oxygen interstitial close to the amorphous SiO2/amorphous InGaZnO4 interface (3.2 Å into the amorphous InGaZnO4 from interface 2, bonded to 2 In + 1 O at charge +1, bonded to 3 In + 1 Zn at charge -2) was studied in HSE06 (remark: one site in one model; shallow levels aren't counted; includes a wider rearrangement of the stack), where its stable charge state at the VBM of amorphous InGaZnO4 equals 1 e and its charge state of lowest formation energy at the conduction band minimum of amorphous InGaZnO4 equals -2 e.
A Ga atom (bonded to 5 O; 3.71 Å from the defect) at an O vacancy (charge 0; the missing O was bonded to 3 Ga; nearest metals Ga at 1.5 Å, Ga at 1.6 Å, Ga at 2.5 Å, Ga at 3.3 Å and Ga at 3.3 Å) in non-crystalline Ga2O3 was studied in r²SCAN (remark: not checked against measurements; a learned potential made the glass; with the core hole its sign may differ), where its initial-state contribution to the Ga 1s binding energy shift from the average over Ga atoms in the defect-free film equals 0.18 eV and its initial-state chemical shift of the Ga 1s XPS binding energy from the same atom's defect-free value equals 0.09 eV.
Within transition-state theory on ωB97M-V//PBE0-D3(BJ), the gas-phase reaction Pb(NEt2)4 → Pb(NHEt)(NEt2)3 + C2H4 (remark: not checked against measurements) is found to have a lg(k∞/s⁻¹) at T = 200 °C of -14.1, a lg(k∞/s⁻¹) at T = 300 °C of -9.3 and a lg(k∞/s⁻¹) at T = 400 °C of -5.9.
Atomic oxygen adsorbed on the (111) surface of Pt (platinum) (Fm-3m, no. 225) (unreconstructed stepped (332) surface, 12.8 Å wide terraces, close-packed B steps with triangular microfacets, O adsorbed in hcp hollows at the step every 8.3 Å, each bound to 1 edge Pt and 2 terrace Pt) was studied in GGA-PBEsol, where its height relative to the unrelaxed step edge equals 1.22 Å, its in-plane offset Δx from the unrelaxed step edge in the step-down direction equals -1.65 Å and its nearest O–Pt separation equals 2.02 Å.
MoO2Cl2 adsorbed on a full inhibitor layer of butanethiol (bound by BuSH + OH* → C4H9S* + H2O; 5.2 per nm²) on amorphous InGaZnO4 with 6.9×10¹⁴ OH/cm² (A = 1.16 nm², P = 10 Pa) was studied in transition-state theory on HSE06-D3(BJ)//r2SCAN+rVV10 (remark: not checked against measurements; one patch of a glass that a learned potential made; the slab has a lower form; with estimated vibrations), where its log10 of the equilibrium fractional coverage by the intact molecule at 400 °C, ignoring reactions equals -9.6.
Pd in an interstitial position in rutile stannic oxide (P42/mnm, no. 136) was studied in HSE06, where its Pd–O nearest-neighbour bond length for charge +4 equals 1.93 Å, its Pd–O nearest-neighbour bond length for charge +3 equals 1.93 Å, its Pd–O nearest-neighbour bond length for charge +2 equals 1.94 Å and its Pd–O nearest-neighbour bond length for charge +1 equals 2.04 Å.
Si-doped polar orthorhombic Hf0.5Zr0.5O2 (Pca2₁) with Si on 6.25% of cation sites (stress-free, single Hf15Zr15Si2O64 special quasirandom structure, collective polarization reversal through the Pbcm intermediate with oxygen crossing the cation planes) was studied in r²SCAN (remark: the same calculation in r2SCAN+rVV10 missed its lab check; real films switch at far lower fields), where its ideal coercive field from the steepest point of the switching energy profile, forward equals 20.1 MV/cm and its intrinsic coercive field from the maximum slope of the switching path, backward equals 19.5 MV/cm.
Within ωB97M-V//ωB97X-D3(BJ), gaseous Fe(OH)2 (name: dihydroxoiron) is found to have a Fe 4s contribution to the orbital occupied by the extra electron at the optimized anion geometry of 55 %, a Fe 3d contribution to the orbital occupied by the extra electron at the optimized anion geometry of 37 %, a fraction of the excess-electron orbital not spanned by the occupied free-atom shells at the anion equilibrium geometry of 6 % and an excess-electron orbital RMS radius (optimised anion) of 1.9 Å.
Within B3LYP-D4/C-PCM with no outer waters, La(C2H3O2)(H2O)8²⁺ (aq) (tricapped trigonal prismatic, singlet, ligand bound by 1 carboxyl O; ligand, in any protonation state: acetate) is found to have a maximum harmonic vibrational wavenumber of 3842 cm-1.
An O dangling bond (backed by one Si) (charge -1; 7.5 Å into the amorphous SiO2 from the interface; nearest its centre are O at 0.0 Å, Si at 1.5 Å and O at 2.7 Å) in a stack of SiO2 film on the Si(001) substrate in model 4 was studied in PBEsol on HSE06 geometries (remark: atoms' shifts narrowly missed their lab check; one small model of the interface), where its initial-state O 1s XPS shift produced by the defect at a single atomic site 4.0 Å from its center equals -0.58 eV, its defect-induced Si 2p core-level binding energy shift (initial-state approximation, single atom at 4.1 Å from the defect centre, lower-valued of 2 groups there) equals -0.87 eV and its defect-induced chemical shift of the silicon 2p binding energy (initial state, one atom, higher-valued of 2 environments at 4.1 Å from the defect centre) equals -0.52 eV.
an isolated pair of neutral W and Pb atoms (lowest electronic state found, spin-unrestricted) was studied in scalar-relativistic CCSD(T) (remark: less sure, as one determinant describes the pair poorly; unlike r2SCAN's), where its Nα − Nβ at R = 2 Å equals 2.
AlC3Ta4 MAX phase (r2SCAN-optimized geometry) was studied in HSE06 + Boltzmann transport with a constant relaxation time (remark: the same calculation in r2SCAN missed its lab check on Hall coefficients for a constant mean free path), where its low-field Hall coefficient R0 for H ∥ a at T = 295 K equals -8.50 ×10⁻¹⁰ m³/C, its normal Hall coefficient at 295 K in a weak magnetic field parallel to c (negative for n-type conduction) equals -1.69 ×10⁻¹⁰ m³/C and its low-field ordinary Hall constant at 295 K, averaged over field directions (positive if hole-like) equals -6.23 ×10⁻¹⁰ m³/C.
Within r2SCAN+rVV10, a shorted capacitor of polar (Pca21) Hf0.5Zr0.5O2 (001) between W(110) electrodes (8 cation planes thick, ordered alloy, bcc W strained to fit the film, abrupt single-domain model, polarization counted from cubic fluorite, with Nb in place of all the outermost cations and 1/2 O added for each outermost cation at its top interface, polarized toward the top interface, planes counted from the interface that the polarization points away from) (remark: not checked against measurements) is found to have an out-of-plane polar cation–anion displacement δz in cation plane 8 of 0.40 Å.
dissociative electron attachment to gas-phase Si(OH) giving Si⁻ + OH was studied in CCSD(T)//ωB97X-D3(BJ) (remark: not checked against measurements), where its thermodynamic threshold energy at 0 K equals 3.62 eV.
A Si monovacancy next to Si-site C in low quartz (silicon dioxide) (charge -3, spin 1/2, about C1 symmetry, nucleus: Si with 4 O at 1.60 to 1.62 Å, part of the defect, 4.0 Å from the atom with the most spin) was studied in r2SCAN on HSE06 geometries (remark: HSE06, which gave the structure, may spread the hole too far; the isotropic part lacks core polarization), where its ²⁹Si a_iso equals 0.03 MHz and its ²⁹Si dipolar hyperfine coupling T (A∥ = a_iso + 2T) equals -0.21 MHz.
the reaction H2O* → OH* + H* on Mo(110) precovered with 10.7 O per nm² (1.12 nm² cell) was studied in harmonic transition-state theory on rev-vdW-DF2 (remark: this method missed its lab check on clean surfaces' barriers; the layer rearranges into a lower form than its reference; the layer has a lower arrangement that the search missed; counts from the reactant's rearranged layer), where its log10(k1/s⁻¹), forward step, T = 200 °C equals 6.1, its log10(k1/s⁻¹), forward step, T = 300 °C equals 7.3, its log10(k1/s⁻¹), forward step, T = 400 °C equals 8.1 and its 300 °C reverse rate constant per site at unit coverages, log10(k/s⁻¹) equals -1.8.